First-principles data

[r2SCAN+rVV10] Zn3Tl2S4 (P-4m2): magnetic moment = 0.00 μB per atom
[r2SCAN+rVV10] Ta2HgO6 (P-31m): magnetic moment = 0.00 μB per atom
[r2SCAN+rVV10] Ga2MgSe4 (I-42m): magnetic moment = 0.00 μB per atom
[r2SCAN+rVV10] BiIO6 (P312): magnetic moment = 0.00 μB per atom
[r2SCAN+rVV10] Ti2LiS4 (P3m1): magnetic moment = 0.00 μB per atom
[r2SCAN meta-GGA] V5Si3 (P6_3/mcm) (remark: the magnetic order is undecided): magnetic moment = 0.24 μB per atom
[r2SCAN meta-GGA] rock-salt ZrP: magnetic moment = 0.00 μB per atom
[r2SCAN meta-GGA] Ag2Sb2O7 (R-3m): magnetic moment = 0.00 μB per atom